Calculated properties

When the aqueous cleavage of the Ge-N bond of Ge(OH)3-NHGe(OH)3 (a cluster model of the oxidised surface of a nitride of Ge) by H3PO4 (3 further explicit waters, etchant at 1 mol/L, associative path) is calculated with ωB97M-V/SMD//B3LYP-D4 (remark: this method missed its lab check; the change with temperature is unreliable), the ΔG‡(80 °C, largest rise from reactants or any earlier minimum) is 28.5 kJ mol⁻¹, the log10 of the reaction rate per bond in 1/s from the Eyring equation at 80 °C with 1 M etchant is 8.7, the ΔG‡(160 °C, largest rise from reactants or any earlier minimum) is 48.3 kJ mol⁻¹ and the log10 of the reaction rate per bond in 1/s from the Eyring equation at 160 °C with 1 M etchant is 7.1.

When an In atom (bonded to 5 O at 2.07 to 2.34 Å) in amorphous InGaZnO4 (cooled at 270 K/ps) (defect-free, quenched sample 8) is calculated with HSE06 on r2SCAN geometries (remark: such values missed their lab check, which had only other elements; a learned potential made the glass), the indium-115 quadrupolar coupling C_Q is 223 MHz.